{"formula": "trigonal B3AlN4", "sg": "P3m1, #156", "case": "(11-20) slab, film thickness 6.7 Å", "xc": "HSE06@PBE", "calculated band gap [eV]": 3.50}